DFT results

tetragonal Ni2Pt3 (space group P4/m) by r2SCAN → volume per atom 13.6 Å^3/atom
rhombohedral calcium dicarbide (CaC2) (space group R-3m), (12-32) slab by r2SCAN → surface energy σ 0.42 J m⁻²
hexagonal Cr2Ge2HfTi (space group P-62m) by r2SCAN → net magnetic moment μ 0.62 μ_B/atom
rhombohedral Cu3S3V (space group R-3) by r²SCAN+rVV10 → volume per atom 15.3 Å^3/atom
tetragonal CoIr2Sb (space group I4/mmm) by r²SCAN with spin-orbit coupling, self-consistent → magnetic anisotropy constant K (r²SCAN, self-consistent) -3.96 MJ/m³, magnetocrystalline anisotropy energy (MAE) per magnetic atom from self-consistent r²SCAN calculations -1.466 meV
monoclinic RbTe2Ti (space group C2/c) by r2SCAN → enthalpy of formation -1.07 eV atom⁻¹
monoclinic SiTa (space group C2/m) by r2SCAN → net magnetic moment μ 0.00 μ_B/atom
orthorhombic Al8Co2Fe (space group Immm) by r2SCAN → shear modulus μ 81 GPa, tensile modulus 202 GPa